Calculated properties

We ran HSE06+D3 on monoclinic LiZn2InSeS3 [P2/m] and found that its HSE06 main Raman peak position in the region above 50 cm⁻¹ is 86 1/cm, its HSE06-calculated scattering efficiency S of the strongest Raman band above 50 cm⁻¹ is 1098.8 10⁻⁹ per cm and steradian, its HSE06 Raman efficiency summed over all non-longitudinal modes above 50 cm⁻¹ is 2968.4 10⁻⁹ per cm and steradian, its strongest-peak-to-total Raman area ratio A_peak/A_total (HSE06) is 37 % and its HSE06 maximum zone-center phonon frequency without the non-analytical term correction is 448 1/cm.

We ran HSE06+D3 on SeS [P3221] and found that its HSE06 main Raman peak position in the region above 50 cm⁻¹ is 372 1/cm, its HSE06-calculated scattering efficiency S of the strongest Raman band above 50 cm⁻¹ is 4910.4 10⁻⁹ per cm and steradian, its HSE06 Raman efficiency summed over all non-longitudinal modes above 50 cm⁻¹ is 8914.5 10⁻⁹ per cm and steradian, its strongest-peak-to-total Raman area ratio A_peak/A_total (HSE06) is 55 % and its HSE06 maximum zone-center phonon frequency without the non-analytical term correction is 381 1/cm.